Calculated properties

crystal  space group  case  observed  functional  result
Re₃Bi₃O₁₁  Pn-3  -  -  r2SCAN meta-GGA  crystallographic density Dx 10.95 g/cm3; formation energy ΔEcp relative to the most competing phases 20 meV/atom; energy of cohesion 5.09 eV per atom; total DOS at the Fermi energy 0.08 per eV per atom
Cu2AuTaTe4  P-3m1  -  -  r2SCAN+rVV10  crystallographic density Dx 8.94 g/cm3; formation energy ΔEcp relative to the most competing phases 241 meV/atom; energy of cohesion 3.83 eV per atom; total DOS at the Fermi energy 0.44 per eV per atom
SnSrN₂  R-3m  -  -  r2SCAN+rVV10  crystallographic density Dx 6.78 g/cm3; energy of cohesion 4.24 eV per atom
Hf₂MgH₆  R-3m  -  -  r2SCAN meta-GGA  crystallographic density Dx 8.34 g/cm3; energy of cohesion 3.66 eV per atom; total DOS at the Fermi energy 0.107 per eV per atom
AlTi₂C MAX phase  P6₃/mmc  -  density 4.1 g/cm³ (211 MAX phase)  r2SCAN meta-GGA  crystallographic density Dx 4.03 g/cm3; formation energy ΔEcp relative to the most competing phases -13 meV/atom; energy of cohesion 5.94 eV per atom; total DOS at the Fermi energy 0.31 per eV per atom
BaSbAs  P21/m  -  -  r2SCAN+rVV10  crystallographic density Dx 5.74 g/cm3; formation energy ΔEcp relative to the most competing phases -11 meV/atom; energy of cohesion 3.64 eV per atom; total DOS at the Fermi energy 0.32 per eV per atom
PbSe₃  P2₁/m  -  -  r2SCAN+rVV10  crystallographic density Dx 6.25 g/cm3; formation energy ΔEcp relative to the most competing phases 93 meV/atom; energy of cohesion 3.04 eV per atom
AlB₂  P6/mmm  -  density 3.16 g/cm³  DFT (PBEsol)  crystallographic density Dx 3.18 g/cm3; formation energy ΔEcp relative to the most competing phases 2 meV/atom; total DOS at the Fermi energy 0.12 per eV per atom
Zr₂ScN₃  P-3m1  -  -  r2SCAN meta-GGA  crystallographic density Dx 6.30 g/cm3; formation energy ΔEcp relative to the most competing phases 12 meV/atom; energy of cohesion 7.00 eV per atom; total DOS at the Fermi energy 0.26 per eV per atom
SiO₄Se  C2/m  -  -  r2SCAN+rVV10  crystallographic density Dx 3.24 g/cm3; formation energy ΔEcp relative to the most competing phases 82 meV/atom; energy of cohesion 4.95 eV per atom
MoW  Cmmm  -  -  r2SCAN meta-GGA  crystallographic density Dx 14.72 g/cm3; formation energy ΔEcp relative to the most competing phases 7 meV/atom; energy of cohesion 6.80 eV per atom; total DOS at the Fermi energy 0.46 per eV per atom
Li2PdSn  F-43m  -  -  r2SCAN+rVV10  crystallographic density Dx 6.32 g/cm3; formation energy ΔEcp relative to the most competing phases -25 meV/atom; energy of cohesion 3.37 eV per atom; total DOS at the Fermi energy 0.33 per eV per atom
Sc₃NaC  Pm-3m  NM calculation  -  r2SCAN meta-GGA  crystallographic density Dx 2.75 g/cm3; total DOS at the Fermi energy 1.082 per eV per atom
SnRbCsBrCl₅  Imm2  -  -  r2SCAN meta-GGA  crystallographic density Dx 3.46 g/cm3; formation energy ΔEcp relative to the most competing phases 6 meV/atom; energy of cohesion 3.10 eV per atom
V₆CaO₁₆  Pm  -  -  r2SCAN meta-GGA  crystallographic density Dx 3.36 g/cm3; formation energy ΔEcp relative to the most competing phases 24 meV/atom; energy of cohesion 5.87 eV per atom
Co₂Fe₃  R-3m  -  -  r2SCAN meta-GGA  crystallographic density Dx 8.29 g/cm3; formation energy ΔEcp relative to the most competing phases 34 meV/atom; energy of cohesion 4.84 eV per atom; total DOS at the Fermi energy 0.42 per eV per atom
SnIn₂Te₃  P3m1  -  -  r2SCAN+rVV10  crystallographic density Dx 5.73 g/cm3; formation energy ΔEcp relative to the most competing phases 31 meV/atom; energy of cohesion 3.04 eV per atom
Ge7Si  Pm  -  -  r2SCAN meta-GGA  crystallographic density Dx 4.83 g/cm3; formation energy ΔEcp relative to the most competing phases 40 meV/atom; energy of cohesion 3.94 eV per atom
Be2InGa3Sn2As8  P-4  -  -  r2SCAN meta-GGA  crystallographic density Dx 5.28 g/cm3
Ga₂Mo₃Nb₂Ti  C2  -  -  r2SCAN meta-GGA  crystallographic density Dx 8.64 g/cm3; formation energy ΔEcp relative to the most competing phases 75 meV/atom; energy of cohesion 5.25 eV per atom; total DOS at the Fermi energy 0.95 per eV per atom
TiAl₂O₅  C2/c  -  TiAl2O5 (orthorhombic, Cmcm): density 3.67 g/cm³ (298 K)  r2SCAN meta-GGA  crystallographic density Dx 4.02 g/cm3; formation energy ΔEcp relative to the most competing phases 56 meV/atom; energy of cohesion 6.52 eV per atom
PtCo₂Mn  P-6m2  -  -  r2SCAN meta-GGA  crystallographic density Dx 11.72 g/cm3; formation energy ΔEcp relative to the most competing phases 380 meV/atom; energy of cohesion 4.59 eV per atom; total DOS at the Fermi energy 0.91 per eV per atom
Ir₃Ni₂KS₈  C2/m  -  -  DFT-LDA  crystallographic density Dx 6.94 g/cm3; formation energy ΔEcp relative to the most competing phases 109 meV/atom; total DOS at the Fermi energy 0.45 per eV per atom
Zn₃TeSe₂  Cc  -  -  r2SCAN+rVV10  crystallographic density Dx 5.50 g/cm3; formation energy ΔEcp relative to the most competing phases 14 meV/atom; energy of cohesion 2.88 eV per atom